derived from DFT (r2SCAN) predicts that ReSi18N30H11 in P1, triclinic (start: r²SCAN) has a r²SCAN bandgap before the G₀W₀ correction of 1.16 eV.
derived from DFT (r2SCAN) predicts that ordered Na0.5Li0.5LuN4O12 in P1, triclinic has a r²SCAN bandgap before the G₀W₀ correction of 3.65 eV.
derived from DFT (r2SCAN) gives LuTe2 in C2/m, monoclinic a r²SCAN bandgap before the G₀W₀ correction of 1.10 eV.
derived from DFT (r2SCAN) gives Rb3AgO(NO3)F in P-6, hexagonal a r²SCAN bandgap before the G₀W₀ correction of 0.82 eV.